[HSE06] MgGaScSe2Te2 (C2): theoretical direct gap E_g,dir = 2.002 eV